Q: What does r2SCAN meta-GGA give for W2Al3Ge [Amm2]?
A: The average distance from Al to its 10 nearest neighbors is 2.740 Å.

Q: What does r2SCAN meta-GGA give for Al₂Cu₃In₃Ni₂ [Cm, No. 8]?
A: The average distance from Al to its 10 nearest neighbors is 2.720 Å and the average distance from In to its 10 nearest neighbors is 2.778 Å.

Task: estimate the r2SCAN meta-GGA result for AlGe₃W₂ [Amm2, No. 38].
Answer: average distance from Al to its 10 nearest neighbors 2.720 Å